{"formula": "B diffusion along the coincidence interface of Cu(111) with Ta-terminated WC-type TaN(0001)", "case": "matched at 4:3 surface cells, rotated by 30°, TaN strained by -0.6% and -0.6%", "xc": "r²SCAN", "remark": "this method missed its lab check; an idealized interface", "ΔE_sub of B relative to the most stable B state there [eV]": 0.21, "relative stability of the B interstitial (energy above the lowest-energy B state there) [eV]": 0.00}